Compound	Case	Functional	Remark	Result
amorphous In-Ga-Zn-O (In:Ga:Zn = 2:1:3)	Zn atom (bonded to 5 O; 3.46 Å from the defect) at an O vacancy (charge 0; the missing O was bonded to 2 In and 1 Zn; nearest metals Zn at 1.3 Å, In at 2.1 Å, In at 2.2 Å, Ga at 2.9 Å and Ga at 3.0 Å)	LAK on r²SCAN geometries	such values missed their lab check; a learned potential made the glass	⁶⁷Zn quadrupolar coupling constant C_Q 17.3 MHz
amorphous In-Ga-Zn-O (In:Ga:Zn = 2:1:2)	Zn atom (neighbours O at 1.92, 1.97 and 2.14 Å; H at 1.61 Å; nearest metal Ga at 2.97 Å; 1.61 Å from the defect) at an O vacancy holding one H (charge -1; as H on metal; the missing O was bonded to 1 In, 1 Ga and 1 Zn; nearest metals Ga at 1.5 Å, Zn at 1.9 Å, In at 2.0 Å, Zn at 3.4 Å and Zn at 3.7 Å)	DFT (r2SCAN)	such values missed their lab check; a learned potential made the glass; it may ionize in a larger cell; metals trap two of the electrons, and in HSE06 such forms are almost never as stable as charge +1	⁶⁷Zn quadrupolar coupling constant C_Q 28.1 MHz; electric field gradient asymmetry parameter 0.35
gallium zinc oxide (amorphous, 1 Ga per 5 Zn)	Zn atom (bonded to 4 O at 1.90 to 2.01 Å), defect-free, quenched sample 4	DFT (r2SCAN)	such values missed their lab check; a learned potential made the glass; the sign means little, as η is near 1	⁶⁷Zn quadrupolar coupling constant C_Q -11.7 MHz; electric field gradient asymmetry parameter 0.95
indium zinc oxide (amorphous, 2 In per 1 Zn)	Zn atom (bonded to 4 O at 1.91 to 2.22 Å), defect-free, quenched sample 3	HSE06 on r²SCAN geometries	such values missed their lab check; a learned potential made the glass	⁶⁷Zn quadrupolar coupling constant C_Q 31.7 MHz
amorphous In-Ga-Zn-O (In:Ga:Zn = 1:3:2)	Zn atom (bonded to 4 O; 3.29 Å from the defect) at an O vacancy (charge +2; the missing O was bonded to 3 Ga and 1 Zn; nearest metals Ga at 2.1 Å, Ga at 2.3 Å, Ga at 2.3 Å, Zn at 2.4 Å and Ga at 3.0 Å)	HSE06 on r²SCAN geometries	such values missed their lab check; a learned potential made the glass	⁶⁷Zn quadrupolar coupling constant C_Q 46.9 MHz
gallium zinc oxide (amorphous, 2 Ga per 1 Zn)	Zn atom (bonded to 4 O at 1.86 to 2.10 Å), defect-free, quenched sample 3	HSE06 on r²SCAN geometries	such values missed their lab check; a learned potential made the glass	⁶⁷Zn quadrupolar coupling constant C_Q -31.4 MHz
gallium zinc oxide (amorphous, 1 Ga per 2 Zn)	Zn atom (bonded to 4 O at 1.89 to 2.02 Å) (the lower in coupling of 2 such), defect-free, quenched sample 7	DFT (r2SCAN)	such values missed their lab check; a learned potential made the glass	⁶⁷Zn quadrupolar coupling constant C_Q -19.3 MHz; electric field gradient asymmetry parameter 0.68
amorphous In-Ga-Zn oxide (In:Ga:Zn = 1:3:6)	Zn atom (bonded to 3 O and 1 H; to 4 O without the defect; 1.72 Å from the defect) at an O vacancy holding two H (charge +2; as one H on metal and a hydroxyl; the missing O was bonded to 1 Ga and 3 Zn; nearest metals Ga at 1.6 Å, Zn at 2.1 Å, Zn at 2.1 Å, Zn at 2.6 Å and In at 3.4 Å)	HSE06 on r²SCAN geometries	such values missed their lab check; a learned potential made the glass	⁶⁷Zn quadrupolar coupling constant C_Q -24.8 MHz
amorphous In-Ga-Zn-O (In:Ga:Zn = 5:1:6)	Zn atom (bonded to 4 O at 1.93 to 2.03 Å), defect-free, quenched sample 7	HSE06 on r²SCAN geometries	such values missed their lab check; a learned potential made the glass	⁶⁷Zn quadrupolar coupling constant C_Q 22.8 MHz
indium zinc oxide (amorphous, 1 In per 3 Zn)	Zn atom (bonded to 3 O and 1 H; to 4 O without the defect; 1.78 Å from the defect) at an O vacancy holding one H (charge +1; as H on metal; the missing O was bonded to 4 Zn; nearest metals Zn at 1.9 Å, Zn at 2.0 Å, Zn at 2.1 Å, Zn at 2.7 Å and Zn at 3.4 Å)	LAK on r²SCAN geometries	such values missed their lab check; a learned potential made the glass	⁶⁷Zn quadrupolar coupling constant C_Q -15.6 MHz
indium zinc oxide (amorphous, 1 In per 2 Zn)	Zn atom (bonded to 4 O at 1.94 to 2.05 Å) (the higher in coupling of 2 such), defect-free, quenched sample 5	DFT (r2SCAN)	such values missed their lab check; a learned potential made the glass	⁶⁷Zn quadrupolar coupling constant C_Q -11.9 MHz; electric field gradient asymmetry parameter 0.65
low-density amorphous InGaZnO4 (5.24 g/cm³)	Zn atom (bonded to 4 O; 3.35 Å from the defect) at an O vacancy (charge +2; the missing O was bonded to 1 In, 1 Ga and 1 Zn; nearest metals Ga at 2.4 Å, In at 2.5 Å, Zn at 2.6 Å, Ga at 2.8 Å and Zn at 3.3 Å)	DFT (r2SCAN)	such values missed their lab check; a learned potential made the glass; the sign means little, as η is near 1	⁶⁷Zn quadrupolar coupling constant C_Q 30.1 MHz; electric field gradient asymmetry parameter 0.98
amorphous In-Ga-Zn-O (In:Ga:Zn = 1:4:1)	Zn atom (bonded to 4 O; 2.39 Å from the defect) at interstitial H (charge +1; as a hydroxyl; nearest metals Zn at 2.4 Å, Ga at 2.6 Å, In at 2.7 Å, Ga at 2.9 Å and Ga at 3.3 Å)	DFT (r2SCAN)	such values missed their lab check; a learned potential made the glass	⁶⁷Zn quadrupolar coupling constant C_Q 18.0 MHz; electric field gradient asymmetry parameter 0.84
indium zinc oxide (amorphous, 1 In per 1 Zn)	Zn atom (bonded to 4 O; 3.94 Å from the defect) at an O vacancy with one H 2.3 Å away (charge -1; as H on metal; the missing O was bonded to 1 In and 3 Zn; the metals nearest to the vacant site are In at 1.9 Å, Zn at 2.0 Å, Zn at 2.2 Å, Zn at 2.2 Å and In at 3.0 Å)	DFT (r2SCAN)	such values missed their lab check; a learned potential made the glass; it may ionize in a larger cell; metals trap two of the electrons, and in HSE06 such forms are almost never as stable as charge +1	⁶⁷Zn quadrupolar coupling constant C_Q 11.6 MHz; electric field gradient asymmetry parameter 0.19
amorphous In-Ga-Zn-O (In:Ga:Zn = 1:1:4)	Zn atom (bonded to 5 O at 1.92 to 2.39 Å), defect-free, quenched sample 5	HSE06 on r²SCAN geometries	such values missed their lab check; a learned potential made the glass	⁶⁷Zn quadrupolar coupling constant C_Q -28.0 MHz
amorphous Ga-Zn oxide (Ga:Zn = 1:1)	Zn atom (bonded to 3 O at 1.88 to 1.93 Å), defect-free, quenched sample 3	HSE06 on r²SCAN geometries	such values missed their lab check; a learned potential made the glass	⁶⁷Zn quadrupolar coupling constant C_Q 53.3 MHz